DFT results

formula; symmetry; system; method; remark; γ_surf [J/m2]; lab value
Pt; P63/mmc; (10-10) surface, 9.5 Å film; DFT (r2SCAN); -; 1.37; Pt (Fm-3m): mean surface energy = 2.28 J/m² (at the melting point)
SrAu₂Sn₂ (100); P2₁/m; d_slab = 9.5 Å; MS1; doubtful: it includes the strain energy of another functional's geometry; 0.70; -
D0a NbNi₃ (001); -; d_slab = 4.5 Å; DFT-PBEsol; -; 2.79; -
ScPtSn (112̄0); P6₃mc; d_slab = 9.0 Å; MACE-MPA-0 (machine-learned potential); -; 1.25; -
Ge₂Si₅C (010); Cm; d_slab = 7.3 Å; hybrid DFT (HSE06); doubtful: it includes the strain energy of another functional's geometry; 1.02; -
Sc4Ir3Ag; R-3m; (11-20) surface, 11.4 Å film; DFT-PBEsol; -; 1.63; -
ordered Hg₀.₂Zn₀.₈Te (100); Imm2; d_slab = 6.5 Å; PET-OMAD-S+D3(BJ) (machine-learned potential); -; 0.54; -
Pb₃SnSe₄ (100); I4/mmm; d_slab = 9.1 Å; r2SCAN+rVV10; -; 0.37; -
PtNi₃ (101̄0); R3̄m; d_slab = 4.5 Å; MEAM (force field); -; 1.77; -
PtAuSn₄ (101); P4/mmm; d_slab = 3.8 Å; DFT (r2SCAN); -; 0.50; -
ordered BaSe₀.₅Te₀.₅ (010); Pmmn; d_slab = 13.5 Å; SevenNet-0 (machine-learned potential); -; 0.19; -
ordered Hf₀.₅Ti₀.₅Si₀.₅Ge₀.₅ (010); P2₁/m; d_slab = 3.7 Å; DFT (r2SCAN); -; 1.84; -